Calculated properties

r2SCAN+rVV10 shifted to the HSE06 gap gives Ba2HoInS5 (Cmc21) an index of refraction for a-polarized light (589 nm) of 2.46, a b-axis refractive index at 589 nm of 2.41 and an index of refraction for c-polarized light (589 nm) of 2.44.